Calculations on the reactant complex of the gas-phase protolysis Ni(dmap)2 + CH3OH → Ni(CH3O)(dmap) + Hdmap (singlet; Hdmap: 1-dimethylamino-2-propanol, dmap: 1-dimethylamino-2-propoxide) with ωB97X-D3(BJ) yield a H-O bond distance (bond that forms during the reaction) of 1.75 Å and a Mayer bond order of the new H–O bond made by the reaction of 0.11. With ωB97X-D3(BJ), we obtain for the gas-phase reaction MoCp2 + B(OH)(OSiH3)2 → MoH(OB(OSiH3)2)Cp2 (second reactant: a molecular model of boron's hydroxyl; surface modeled: silica) a hydrogen–oxygen distance across the broken bond in the product of 2.44 Å, a Mayer bond index for the cleaved H-O bond in the product of 0.00, a length of the newly formed Mo–H bond in the product of 1.65 Å, a product Mayer bond order for the newly created Mo–H bond of 0.83, a length of the newly formed Mo–O bond in the product of 2.08 Å and a product Mayer bond order for the newly created Mo–O bond of 0.52. Calculations on the gas-phase reaction Hf(CH3O)(MeCp)2(CH3) + HOSiH2OSiH2OH → Hf(OSiH2OSiH2OH)(CH3O)(MeCp)(CH3) + MeCpH (second reactant: a molecular model of a pair of neighbouring silanols; surface modeled: silica; MeCpH: 1-methylcyclopentadiene) with ωB97X-D3(BJ) (remark: the new group bends back onto the metal, which a surface may not allow) yield an interatomic distance R(H-O) of the newly created bond in the first product of 0.98 Å and a Mayer bond order of the first product's new hydrogen–oxygen bond of 0.85. Calculations on the gas-phase reaction Hf(MeCp)2(CH3)2 + Si(OH)(NH2)3 → Hf(OSi(NH2)3)(MeCp)2(CH3) + CH4 (second reactant: a molecular model of a silanol on nitride; surface modeled: silicon nitride) with ωB97X-D3(BJ) yield a reacting H-O bond distance in reactant 2 of 0.96 Å and a second-reactant Mayer bond order for the H–O bond that undergoes reaction of 0.94. Calculations on the pre-reactive complex for the protonolysis reaction Ta(CH3O)3(OH)2 + H2O → Ta(CH3O)2(OH)3 + CH3OH in the gas phase (total electron spin 0) with ωB97X-D3(BJ) yield a H-O bond distance (bond that forms during the reaction) of 2.67 Å and a Mayer bond order of the new H–O bond made by the reaction of 0.00. With ωB97X-D3(BJ), we obtain for the transition state of the gas-phase protolysis Ir(hfac)(CO)2 + HI → IrI(CO)2 + Hhfac (singlet path, step 1 of 2; Hhfac: hexafluoroacetylacetone (enol), hfac: hexafluoroacetylacetonate) a H-O bond distance (bond that forms during the reaction) of 2.66 Å and a Mayer bond order of the new H–O bond made by the reaction of 0.00. With ωB97X-D3(BJ), we obtain for the reactant complex of the gas-phase protolysis Cu(P(CH3)3)(acac) + HCOOH → Cu(P(CH3)3)(HCOO) + Hacac (singlet; Hacac: acetylacetone (enol), acac: acetylacetonate) a H-O bond distance (bond that forms during the reaction) of 1.57 Å and a Mayer bond order of the new H–O bond made by the reaction of 0.14.